Simulation summary

Within PET-OMat-S (machine-learned potential), trigonal FeNiPt (space group P3m1) is found to have a cell volume per atom of 13 Å³ per atom.
monoclinic ordered CGe0.5Si2.5 (space group Cm) was studied in LAK (remark: doubtful: it includes the strain energy of another functional's geometry), where its formation enthalpy equals 0.5 eV/atom.
Within PBE, a 2D sheet of SSeV is found to have a formation enthalpy of -0.8 eV/atom.
orthorhombic AsB2N (space group Pmm2) (in the B2NP lattice) was studied in LDA, where its computed band gap equals 0.0 eV.
monoclinic ordered Sn0.5Ge0.5Sb2Se4 (space group Cm) ((010) in-plane biaxial strain of +1.5%) was studied in r2SCAN, where its cell volume per atom equals 30 Å³ per atom.
PtNi3Ge4 (space group P4/mmm) was studied in PBEsol, where its formation enthalpy equals -0.1 eV/atom.
Within PBEsol, orthorhombic Al2Nb (space group Fddd) is found to have a DOS near EF (about ±0.4 eV) of 0.560 states/eV per atom.
Within SevenNet-0 (machine-learned potential), rhombohedral As4CdIn4S (space group R3m) (ε_biax = +1.5% in the (10-10) plane, all other strains zero) is found to have an E_strain of 3.590 meV per atom and an average in-plane stress (tensile positive) of 1.274 GPa.